First-principles data

compound; case; theory; remark; result
a-InGaZnO4 slab with 6.9 surface OH per nm²; "reaction [C6H6N]* + HfCl4 → Cl* + [C6H6N]HfCl3 at a full inhibitor layer of aniline (bound by aniline + OH* → C6H6N* + H2O; 4.3 per nm²), less one molecule per cell,, in-plane cell area 1.16 nm², pressure of the gas 10 Pa"; transition-state theory on optB88-vdW//r2SCAN+rVV10; "not checked against measurements; one patch of a glass that a learned potential made; the separated products may be too high; the slab has a lower form; with estimated vibrations"; "Arrhenius activation energy for product desorption into the gas phase at 250 °C 1.23 eV; log10(k_des/s⁻¹) of the gaseous product at 250 °C 8.7"
methyl-functionalized amorphous SiO2 (model of SiOCH) with 2.8 Si-CH3/nm² and 1.4 OH/nm²; "reaction O-H* + Ru(PhEt)(Et-chd) → O-Ru(PhEt)(Et-chd·H)* (Ru(PhEt)(Et-chd) = (1-ethyl-1,4-cyclohexadiene)(ethylbenzene)ruthenium) at a full inhibitor layer of acetic acid (bound by AcOH + OH* → C2H3O2* + H2O; 0.7 per nm²), in-plane cell area 1.45 nm², pressure of the gas 10 Pa"; transition-state theory on optB88-vdW//r2SCAN+rVV10; "not checked against measurements; one patch of a glass that a learned potential made; the slab may have a lower form; with estimated vibrations"; base-10 logarithm of the reverse rate coefficient in s⁻¹ at 250 °C 5.1